DFT results

a-SiO₂ (4.1 OH/nm²), Si atom (in C2H7NSi; bonded to H and N, and to 2 O of the surface) of the adsorbed product of the step O-H* + O-SiH(NMe2)2* → (O)2SiH(NMe2)* + HNMe2 (earlier: SiH(NMe2)3 binds at O-H and loses NMe2 as HNMe2), coverage 0.69 × 10¹⁴ cm⁻²
functional: r²SCAN+rVV10
remark: one small patch, and a learned potential made the glass; the surface is metastable, as it has a lower form; the product may have lower forms
r(Si-H): 1.47 Å
r(Si-N): 1.68 Å
shortest Si–O bond length to the surface: 1.63 Å
longest Si–O bond length to the surface: 1.66 Å
z − z(top heavy atom of the adsorbate-free surface): 0.2 Å

bare Si(100), with buckled dimers (p(2×2)), surface Si atom (bonded to H and 3 Si; 0.3 Å below the adsorbate-free surface's top heavy atom) beside reacted H2Se (split into HSe (on Si) and H (on Si)), coverage 0.85 per nm²
functional: r²SCAN+rVV10
remark: other products may be lower
r(Si-H): 1.49 Å
shortest Si–Si bond length: 2.35 Å
largest bonded Si–Si distance: 2.38 Å

O(2×2)/Ru(0001) surface with hcp-site O at 1/4 ML coverage, Si atom (in H4NSi3; bonded to 2 H and N, and to Ru of the surface) of reacted trisilylamine (split into H4NSi3 (on O and Ru) and 5 × H (on Ru)), coverage 0.99 × 10¹⁴ cm⁻²
functional: r²SCAN+rVV10
remark: other products may be lower
r(Si-H): 1.49 Å
r(Si-N): 1.78 Å
r(Si_ads–Ru_surf): 2.38 Å
z − z(top heavy atom of the adsorbate-free surface): 1.1 Å

Mo(110), with half a layer of O in threefold hollows (2×1), Si atom (bonded to 2 H, and to 3 Mo of the surface) of intact adsorbed Si2H6, coverage 0.89 per nm²
functional: r²SCAN+rVV10
remark: partly dissociated, with a bond stretched by over 18%
r(Si-H): 1.49 Å
shortest Si–Mo bond length to the surface: 2.56 Å
longest Si–Mo bond length to the surface: 3.00 Å
z − z(top heavy atom of the adsorbate-free surface): 1.1 Å

structurally distorted (100)-oriented cubic TaN with a bare surface, Si atom (in ClH2Si; bonded to 2 H and Cl, and to Ta of the surface) of reacted SiH2Cl2 (split into ClH2Si (on Ta) and Cl (on Ta)), coverage 0.65 × 10¹⁴ cm⁻²
functional: r²SCAN+rVV10
remark: the thin slab distorts; the surface is metastable, as it has a lower form; other products may be lower
r(Si-H): 1.49 Å
r(Si-Cl): 2.25 Å
r(Si_ads–Ta_surf): 2.63 Å
z − z(top heavy atom of the adsorbate-free surface): 2.0 Å

clean CoSi₂(111) with the surface stacking sequence Si/Co/Si, surface Si atom (bonded to H, 3 Co and 3 Si; level with the adsorbate-free surface's top heavy atom) beside reacted GeH4 (split into GeH2 (on Co and Si) and 2 × H (on Si)), coverage 0.91 × 10¹⁴ cm⁻²
functional: r²SCAN+rVV10
remark: other products may be lower
r(Si-H): 1.50 Å
distance from Si to its nearest bonded Co neighbour: 2.28 Å
length of the longest silicon–cobalt bond: 2.31 Å
shortest Si–Si bond length: 2.54 Å
largest bonded Si–Si distance: 2.59 Å

hydrogen-passivated Si₀.₅Ge₀.₅(100)-2×1 surface (one H on each dimer atom), surface Si atom (bonded to H and Ge, and to 2 O of the adsorbate; 0.9 Å above the adsorbate-free surface's top heavy atom) beside reacted RuO4 (split into O3Ru (on Ge and Si) and O (on Si)), coverage 0.82 × 10¹⁴ cm⁻²
functional: r²SCAN+rVV10
remark: one random arrangement of the alloy; other products may be lower
r(Si-H): 1.49 Å
r(Si-Ge): 2.37 Å
shortest Si–O bond length to the adsorbate: 1.62 Å
longest Si–O(ads) bond length: 1.65 Å

bare, unpassivated (110) RuAl, Si atom (bonded to 2 H and 2 I) of intact adsorbed SiH2I2, coverage 1.00 × 10¹⁴ cm⁻²
functional: r²SCAN+rVV10
remark: at best metastable, as a reacted form is lower
r(Si-H): 1.48 Å
r(Si-I): 2.48 Å
z − z(top heavy atom of the adsorbate-free surface): 3.7 Å

gaseous trisilane (Si3H8), Si atom (bonded to 2 H and 2 Si), isolated gas-phase molecule
functional: r²SCAN+rVV10
r(Si-H): 1.49 Å
interatomic distance between bonded Si atoms: 2.34 Å

clean C54 TiSi₂(001) surface, Si atom (bonded to H and 3 C) of intact adsorbed SiHMe3, coverage 0.64 × 10¹⁴ cm⁻²
functional: r²SCAN+rVV10
remark: the thin slab distorts; the surface is metastable, as it has a lower form; at best metastable, as a reacted form is lower
r(Si-H): 1.51 Å
r(Si-C): 1.86 Å
z − z(top heavy atom of the adsorbate-free surface): 3.3 Å

zinc-blende GaAs (F-43m), Si on Ga's site next to interstitial H, charge 0, C3v symmetry
functional: RPBE at r²SCAN's lattice
Si–H bond length at the defect (64-site supercell, single k-point): 1.534 Å

pristine NiSi(010) in the Pnma setting with b as the smallest lattice parameter, Si atom (bonded to 2 H and N, and to Ni of the surface) of intact adsorbed trisilylamine, coverage 0.89 × 10¹⁴ cm⁻²
functional: r²SCAN+rVV10
remark: the thin slab distorts; the surface is metastable, as it has a lower form; partly dissociated, with a bond stretched by over 18%; at best metastable, as a reacted form is lower
r(Si-H): 1.49 Å
r(Si-N): 1.90 Å
r(Si_ads–Ni_surf): 2.28 Å
z − z(top heavy atom of the adsorbate-free surface): 2.0 Å